[RPBE on r2SCAN geometries] adsorbate-free Pt(111), one impact of a neutral 4 eV Xe atom, incident at 45° from the normal, on a line that passes 1.72 Å from Pt at the top and 1.99 Å from Pt at the top, slab at 0 K, at the moment of the greatest force on the projectile (remark: not checked against measurements; one trajectory, not a mean): E_pot relative to the resting slab plus the isolated projectile = 2.11 eV
[r2SCAN meta-GGA] bare Si(100), with buckled dimers (p(2×2)), one impact of a neutral 12 eV He atom, incident along the normal, on a line that passes 1.79 Å from Si at the top and 0.84 Å from Si 1.4 Å below the top, slab at 0 K, at the moment of the greatest force on the projectile (remark: not checked against measurements; one trajectory, not a mean): E_pot relative to the resting slab plus the isolated projectile = 5.99 eV
[r2SCAN+rVV10 on r2SCAN geometries] bare W(100), one impact of a neutral 15 eV He atom, incident along the normal, on a line that passes 1.21 Å from W at the top and 1.58 Å from W at the top, slab at 0 K, at the moment of the greatest force on the projectile (remark: not checked against measurements; one trajectory, not a mean): E_pot relative to the resting slab plus the isolated projectile = 12.65 eV